Computed values

[LAK on r2SCAN geometries] Ga-Zn-O in the amorphous phase (Ga:Zn at. ratio 5:1), O atom (bonded to 3 Ga; 3.74 Å from the defect) at an O vacancy with two H 2.7 and 4.2 Å away (charge +2; as one H on metal and a hydroxyl; the missing O was bonded to 3 Ga; the metals nearest to the vacant site are Ga at 2.0 Å, Ga at 2.1 Å, Ga at 2.4 Å, Ga at 2.8 Å and Ga at 3.4 Å) (remark: such values missed their lab check; a learned potential made the glass): quadrupole coupling C_Q of ¹⁷O = 6.02 MHz
[HSE06 on r2SCAN geometries] In-Zn-O in the amorphous phase (In:Zn at. ratio 1:5), O atom (bonded to 4 Zn; 2.67 Å from the defect) at an O vacancy (charge 0; the missing O was bonded to 1 In and 3 Zn; nearest metals In at 2.1 Å, Zn at 2.2 Å, Zn at 2.5 Å, Zn at 2.7 Å and Zn at 3.1 Å) (remark: such values missed their lab check; a learned potential made the glass; it may ionize in a larger cell): quadrupole coupling C_Q of ¹⁷O = -2.17 MHz
[r²SCAN] amorphous In-Ga oxide (In:Ga = 1:1), O atom (bonded to 1 In and 2 Ga; 2.54 Å from the defect) at an O vacancy (charge +2; the missing O was bonded to 3 In and 1 Ga; nearest metals In at 2.1 Å, Ga at 2.2 Å, In at 2.3 Å, In at 2.6 Å and Ga at 3.4 Å) (remark: such values missed their lab check; a learned potential made the glass): quadrupole coupling C_Q of ¹⁷O = 5.65 MHz, field-gradient asymmetry η = 0.12
[LAK on r2SCAN geometries] In-Ga-O in the amorphous phase (In:Ga at. ratio 1:5), O atom (bonded to 3 Ga; 3.47 Å from the defect) at interstitial H (charge -1; as H on metal; nearest metals In at 1.8 Å, In at 2.0 Å, Ga at 2.8 Å, Ga at 2.8 Å and In at 3.2 Å) (remark: such values missed their lab check; a learned potential made the glass; usually not the lowest form at this charge; includes a lasting rearrangement of the glass): quadrupole coupling C_Q of ¹⁷O = 5.88 MHz
[LAK on r2SCAN geometries] In-Ga-O in the amorphous phase (In:Ga at. ratio 1:2), O atom (bonded to 2 In and 1 Ga at 1.82 to 2.12 Å), defect-free, melt-quenched sample 4 (remark: such values missed their lab check; a learned potential made the glass): quadrupole coupling C_Q of ¹⁷O = 4.66 MHz
[LAK on r2SCAN geometries] a-InGaZnO (In:Ga:Zn = 5:1:6), O atom (bonded to 1 In, 1 Ga and 2 Zn; 3.54 Å from the defect) at an O vacancy with one H 3.3 Å away (charge -1; as H on metal; the missing O was bonded to 2 In and 2 Zn; the metals nearest to the vacant site are In at 1.6 Å, Zn at 1.8 Å, Zn at 2.0 Å, Zn at 2.3 Å and Zn at 3.6 Å) (remark: such values missed their lab check; a learned potential made the glass; it may ionize in a larger cell; metals trap two of the electrons, and in HSE06 such forms are almost never as stable as charge +1): quadrupole coupling C_Q of ¹⁷O = 1.58 MHz
[HSE06 on r2SCAN geometries] a-InGaZnO (In:Ga:Zn = 2:1:2), O atom (bonded to 2 In, 1 Ga and 1 Zn; 3.18 Å from the defect) at an O vacancy (charge 0; the missing O was bonded to 2 In and 1 Zn; nearest metals In at 1.7 Å, In at 1.9 Å, Zn at 2.0 Å, Zn at 2.9 Å and Ga at 3.6 Å) (remark: such values missed their lab check; a learned potential made the glass): quadrupole coupling C_Q of ¹⁷O = 3.37 MHz
[LAK on r2SCAN geometries] Ga-Zn-O in the amorphous phase (Ga:Zn at. ratio 1:1), O atom (bonded to 2 Ga and 1 Zn at 1.84 to 1.95 Å), defect-free, melt-quenched sample 4 (remark: such values missed their lab check; a learned potential made the glass): quadrupole coupling C_Q of ¹⁷O = 4.28 MHz
[r²SCAN] Ga-Zn-O in the amorphous phase (Ga:Zn at. ratio 2:1), O atom (bonded to 1 Ga and 2 Zn; 3.06 Å from the defect) at an O vacancy holding one H (charge -1; as H on metal; the missing O was bonded to 3 Ga; nearest metals Ga at 1.5 Å, Ga at 2.0 Å, Zn at 2.7 Å, Ga at 2.8 Å and Zn at 3.4 Å) (remark: such values missed their lab check; a learned potential made the glass; metals trap two of the electrons): quadrupole coupling C_Q of ¹⁷O = 4.53 MHz, field-gradient asymmetry η = 0.18
[r2SCAN with semicore states] a-InGaZnO (In:Ga:Zn = 1:3:6), O atom (bonded to 1 Ga and 3 Zn at 1.85 to 2.16 Å), defect-free, melt-quenched sample 5 (remark: such values missed their lab check; a learned potential made the glass): quadrupole coupling C_Q of ¹⁷O = 3.10 MHz
[LAK on r2SCAN geometries] In-Ga-O in the amorphous phase (In:Ga at. ratio 2:1), O atom (bonded to 2 In and 1 Ga; 3.47 Å from the defect) at interstitial H (charge -1; as a hydroxyl; nearest metals In at 2.1 Å, In at 2.4 Å, In at 2.4 Å, In at 2.7 Å and In at 2.8 Å) (remark: such values missed their lab check; a learned potential made the glass; the structure isn't a minimum in HSE06; it may ionize in a larger cell; metals trap two of the electrons, and in HSE06 such forms are almost never as stable as charge +1): quadrupole coupling C_Q of ¹⁷O = 4.49 MHz
[HSE06 on r2SCAN geometries] amorphous In-Ga-Zn oxide (In:Ga:Zn = 3:1:2), O atom (bonded to 1 In and 2 Zn; 3.92 Å from the defect) at interstitial H (charge +1; as a hydroxyl; nearest metals Zn at 2.5 Å, In at 2.5 Å, In at 2.8 Å, In at 2.9 Å and Ga at 2.9 Å) (remark: such values missed their lab check; a learned potential made the glass): quadrupole coupling C_Q of ¹⁷O = 4.94 MHz